Simulation summary

| formula | system | functional | remark | result |
|---|---|---|---|---|
| Si2H6/(2×2)-O/Ru(0001) with a quarter monolayer of hcp-site O | coverage 0.99 per nm², reacted: split into 2 × SiH2 (on O and Ru) and 2 × H (on Ru), 2 Si-H and 1 Si-Si bonds opened | rev-vdW-DF2 | - | shortest bond from adsorbate Si to surface Ru 2.36 Å |
| SiHCl adsorbed on Ru/Si-terminated CsCl-type RuSi(110) | - | rev-vdW-DF2 | - | shortest bond from adsorbate Si to surface Ru 2.44 Å; shortest bond from adsorbate Si to surface Si 2.86 Å; Si-H bond length within the adsorbate 1.50 Å; Si-Cl bond length within the adsorbate 2.10 Å |
| SiH2(NMe2)2 adsorbed on bare RuAl(110) | molecularly adsorbed at 1.00 per nm² | r²SCAN+rVV10 | at best metastable, as a reacted form is lower in r2SCAN+rVV10 | shortest bond from adsorbate Si to surface Ru 2.62 Å; shortest bond from adsorbate N to surface Ru 2.17 Å; largest change in Si-N bond length on adsorption 0.191 Å; largest change in C-N bond length on adsorption 0.018 Å |